Simulation summary

Task: estimate the HSE06@PBE result for a freestanding sheet of HfSSe (P3m1) (2 layers) (remark: doubtful).
Answer: ionization energy 6.17 eV

Q: What does DFT (r2SCAN) give for the (010) surface of GaAlSb2 (Pmc21) (22.5 Å film)?
A: The ionization energy is 4.79 eV.

Task: estimate the PBE+D3 result for the (11-20) surface of GaAl3N4 (P3m1) (7.9 Å film).
Answer: ionization energy 5.70 eV

Task: estimate the r²SCAN+D3(BJ) result for GaInS3(11-20) (R3c) (6.4 Å film).
Answer: ionization energy 6.52 eV